Computed values

With HSE06 with spin–orbit coupling, we obtain for Zn0.9375Mg0.0625Se/Zn0.75Cd0.25S on GaAs(001) a conduction band offset ΔE_c (positive if lower in Zn0.9375Mg0.0625Se) of -0.121 eV, a valence band offset ΔE_v (positive if lower in Zn0.75Cd0.25S) of 0.478 eV, a calculated band gap E_g of Zn0.9375Mg0.0625Se of 2.37 eV and a calculated band gap E_g of Zn0.75Cd0.25S of 2.73 eV. With HSE06 with spin–orbit coupling, we obtain for the InGaAs (81.25% In)/In0.25Al0.75As0.75Sb0.25 interface on InAs(001) a conduction band offset ΔE_c (positive if lower in In0.8125Ga0.1875As) of 0.955 eV, a valence band offset ΔE_v (positive if lower in In0.25Al0.75As0.75Sb0.25) of 0.0167 eV, a calculated band gap E_g of In0.8125Ga0.1875As of 0.262 eV and a calculated band gap E_g of In0.25Al0.75As0.75Sb0.25 of 1.23 eV. Calculations on the GaAsP (6.25% P)/In0.125Ga0.875As0.9375P0.0625 interface on GaAs(001) with HSE06 with spin–orbit coupling yield a conduction band offset ΔE_c (positive if lower in GaAs0.9375P0.0625) of -0.151 eV, a valence band offset ΔE_v (positive if lower in In0.125Ga0.875As0.9375P0.0625) of -0.0485 eV, a calculated band gap E_g of GaAs0.9375P0.0625 of 1.35 eV and a calculated band gap E_g of In0.125Ga0.875As0.9375P0.0625 of 1.15 eV. Calculations on the In0.75Ga0.25As0.8125Sb0.1875/AlAsSb (87.5% Sb) interface on InAs(001) with HSE06 with spin–orbit coupling yield a conduction band offset ΔE_c (positive if lower in In0.75Ga0.25As0.8125Sb0.1875) of 1.27 eV, a valence band offset ΔE_v (positive if lower in AlAs0.125Sb0.875) of 0.0648 eV, a calculated band gap E_g of In0.75Ga0.25As0.8125Sb0.1875 of 0.164 eV and a calculated band gap E_g of AlAs0.125Sb0.875 of 1.50 eV. Calculations on the LaAlO3/BiAlO3 interface on LSAT(001) with a dielectric-dependent hybrid with spin–orbit coupling (remark: this method failed a lab check: barrier for electrons) yield a conduction band offset ΔE_c (positive if lower in LaAlO3) of -2.05 eV. Calculations on the InAlAs (50% In)/InAlAs (25% In) interface on InP(001) with HSE06 with spin–orbit coupling yield a conduction band offset ΔE_c (positive if lower in In0.5Al0.5As) of 0.285 eV, a valence band offset ΔE_v (positive if lower in In0.25Al0.75As) of 0.0391 eV, a calculated band gap E_g of In0.5Al0.5As of 1.43 eV and a calculated band gap E_g of In0.25Al0.75As of 1.75 eV. With HSE06 with spin–orbit coupling, we obtain for Zn0.6875Cd0.3125Se/Zn0.8125Cd0.125Mg0.0625Se on Zn0.75Cd0.25Se(001) a conduction band offset ΔE_c (positive if lower in Zn0.6875Cd0.3125Se) of 0.199 eV, a valence band offset ΔE_v (positive if lower in Zn0.8125Cd0.125Mg0.0625Se) of 0.0503 eV, a calculated band gap E_g of Zn0.6875Cd0.3125Se of 1.91 eV and a calculated band gap E_g of Zn0.8125Cd0.125Mg0.0625Se of 2.16 eV. Calculations on the AlGaAs (6.25% Al)/AlP interface on GaAs(001) with HSE06 with spin–orbit coupling yield a conduction band offset ΔE_c (positive if lower in Al0.0625Ga0.9375As) of -0.375 eV, a valence band offset ΔE_v (positive if lower in AlP) of 0.887 eV, a calculated band gap E_g of Al0.0625Ga0.9375As of 1.37 eV and a calculated band gap E_g of AlP of 1.89 eV. Calculations on the GaAsSb (50% Sb)/AlAs interface on In0.05Ga0.95As(001) with HSE06 with spin–orbit coupling yield a conduction band offset ΔE_c (positive if lower in GaAs0.5Sb0.5) of -0.115 eV, a valence band offset ΔE_v (positive if lower in AlAs) of 1.23 eV, a calculated band gap E_g of GaAs0.5Sb0.5 of 0.863 eV and a calculated band gap E_g of AlAs of 1.98 eV. With HSE06 with spin–orbit coupling, we obtain for GaAs0.875P0.125/AlAs0.8125Sb0.1875 on GaAs(001) a conduction band offset ΔE_c (positive if lower in GaAs0.875P0.125) of -0.0178 eV, a valence band offset ΔE_v (positive if lower in AlAs0.8125Sb0.1875) of 0.152 eV, a calculated band gap E_g of GaAs0.875P0.125 of 1.40 eV and a calculated band gap E_g of AlAs0.8125Sb0.1875 of 1.54 eV. With HSE06 with spin–orbit coupling, we obtain for the InGaN (12.5% In)/InAlN (37.5% In) interface on In0.125Ga0.875N(0001) a conduction band offset ΔE_c (positive if lower in In0.125Ga0.875N) of 0.0207 eV, a calculated band gap E_g of In0.125Ga0.875N of 2.69 eV and a calculated band gap E_g of In0.375Al0.625N of 2.84 eV. With HSE06 with spin–orbit coupling, we obtain for the GaSb/InAlP (56.25% In) interface on InAs0.03P0.97(110) a conduction band offset ΔE_c (positive if lower in GaSb) of -0.0594 eV, a valence band offset ΔE_v (positive if lower in In0.5625Al0.4375P) of 1.45 eV, a calculated band gap E_g of GaSb of 0.400 eV and a calculated band gap E_g of In0.5625Al0.4375P of 1.79 eV. Calculations on the In0.3125Ga0.6875As0.25Sb0.75/In0.1875Al0.8125As0.25Sb0.75 interface on GaSb(001) with HSE06 with spin–orbit coupling yield a conduction band offset ΔE_c (positive if lower in In0.3125Ga0.6875As0.25Sb0.75) of 0.760 eV, a valence band offset ΔE_v (positive if lower in In0.1875Al0.8125As0.25Sb0.75) of 0.387 eV, a calculated band gap E_g of In0.3125Ga0.6875As0.25Sb0.75 of 0.313 eV and a calculated band gap E_g of In0.1875Al0.8125As0.25Sb0.75 of 1.46 eV. With HSE06 with spin–orbit coupling, we obtain for the InGaSb (12.5% In)/In0.0625Al0.9375As0.5625Sb0.4375 interface on GaSb(001) a conduction band offset ΔE_c (positive if lower in In0.125Ga0.875Sb) of 0.227 eV, a valence band offset ΔE_v (positive if lower in In0.0625Al0.9375As0.5625Sb0.4375) of 0.605 eV and a calculated band gap E_g of In0.0625Al0.9375As0.5625Sb0.4375 of 1.28 eV. Calculations on the InGaN (12.5% In)/InGaN (37.5% In) interface on In0.125Ga0.875N(0001) with HSE06 with spin–orbit coupling yield a conduction band offset ΔE_c (positive if lower in In0.125Ga0.875N) of -0.576 eV, a calculated band gap E_g of In0.125Ga0.875N of 2.69 eV and a calculated band gap E_g of In0.375Ga0.625N of 1.87 eV. Calculations on the InAs/InAlSb (31.25% In) interface on GaSb(001) with HSE06 with spin–orbit coupling yield a conduction band offset ΔE_c (positive if lower in InAs) of 1.40 eV, a valence band offset ΔE_v (positive if lower in In0.3125Al0.6875Sb) of -0.438 eV, a calculated band gap E_g of InAs of 0.263 eV and a calculated band gap E_g of In0.3125Al0.6875Sb of 1.22 eV. With HSE06 with spin–orbit coupling, we obtain for the In0.375Ga0.625As0.0625Sb0.9375/In0.375Al0.625As0.5625Sb0.4375 interface on In0.125Al0.875Sb(001) a conduction band offset ΔE_c (positive if lower in In0.375Ga0.625As0.0625Sb0.9375) of 0.266 eV, a valence band offset ΔE_v (positive if lower in In0.375Al0.625As0.5625Sb0.4375) of 0.438 eV, a calculated band gap E_g of In0.375Ga0.625As0.0625Sb0.9375 of 0.246 eV and a calculated band gap E_g of In0.375Al0.625As0.5625Sb0.4375 of 0.950 eV. Calculations on the In0.5625Al0.0625Ga0.375As/GaAsSb (50% Sb) interface on InP(001) with HSE06 with spin–orbit coupling yield a conduction band offset ΔE_c (positive if lower in In0.5625Al0.0625Ga0.375As) of 0.444 eV, a valence band offset ΔE_v (positive if lower in GaAs0.5Sb0.5) of -0.394 eV, a calculated band gap E_g of In0.5625Al0.0625Ga0.375As of 0.691 eV and a calculated band gap E_g of GaAs0.5Sb0.5 of 0.741 eV. Calculations on the β-(In0.25Ga0.75)2O3/β-Al0.5In0.25Ga1.25O3 interface on β-In0.25Ga1.75O3(−201) with a dielectric-dependent hybrid with spin–orbit coupling yield a conduction band offset ΔE_c (positive if lower in β-(In0.25Ga0.75)2O3) of 0.393 eV, a calculated band gap E_g of β-(In0.25Ga0.75)2O3 of 4.54 eV and a calculated band gap E_g of β-Al0.5In0.25Ga1.25O3 of 5.01 eV. Calculations on the InAlAs (75% In)/AlAsSb (25% Sb) interface on InP(001) with HSE06 with spin–orbit coupling yield a conduction band offset ΔE_c (positive if lower in In0.75Al0.25As) of 0.537 eV, a valence band offset ΔE_v (positive if lower in AlAs0.75Sb0.25) of 0.0837 eV, a calculated band gap E_g of In0.75Al0.25As of 0.878 eV and a calculated band gap E_g of AlAs0.75Sb0.25 of 1.50 eV. With HSE06 with spin–orbit coupling, we obtain for the Ge/SiGe (18.75% Ge) interface on Si0.75Ge0.25(001) a conduction band offset ΔE_c (positive if lower in Ge) of -0.404 eV, a valence band offset ΔE_v (positive if lower in Si0.8125Ge0.1875) of 0.828 eV, a calculated band gap E_g of Ge of 0.583 eV and a calculated band gap E_g of Si0.8125Ge0.1875 of 1.01 eV. Calculations on In0.4375Ga0.5625As0.1875P0.8125/In0.25Al0.75P on GaAs(001) with HSE06 with spin–orbit coupling yield a conduction band offset ΔE_c (positive if lower in In0.4375Ga0.5625As0.1875P0.8125) of -0.147 eV, a valence band offset ΔE_v (positive if lower in In0.25Al0.75P) of 0.456 eV, a calculated band gap E_g of In0.4375Ga0.5625As0.1875P0.8125 of 1.74 eV and a calculated band gap E_g of In0.25Al0.75P of 2.05 eV. Calculations on the InAsP (43.75% P)/In0.4375Al0.5625As0.75P0.25 interface on InP(001) with HSE06 with spin–orbit coupling yield a conduction band offset ΔE_c (positive if lower in InAs0.5625P0.4375) of 0.672 eV, a valence band offset ΔE_v (positive if lower in In0.4375Al0.5625As0.75P0.25) of 0.231 eV, a calculated band gap E_g of InAs0.5625P0.4375 of 0.767 eV and a calculated band gap E_g of In0.4375Al0.5625As0.75P0.25 of 1.67 eV. With a dielectric-dependent hybrid with spin–orbit coupling, we obtain for the BiGaO3/NaSbO3 interface on NdGaO3(001) (remark: this method failed a lab check: barrier for electrons) a conduction band offset ΔE_c (positive if lower in BiGaO3) of -1.54 eV.